First-principles data

compound & system & method & remark & Ru 3d5/2 binding energy shift relative to the substrate peak [eV] \\
\hline
pristine RuAl(110) & surface Ru atom (bonded to 6 Al and 4 Ru, and to Ti of the adsorbate; level with the adsorbate-free surface's top heavy atom) beside reacted TiBr4 (split into Br3Ti (on Al and Ru) and Br (on Ru)), adsorbate coverage of 1.00 per nm² & PBEsol ΔSCF on r²SCAN+rVV10 geometries & its lab check passed, but had no case like this; other products may be lower & 0.46 \\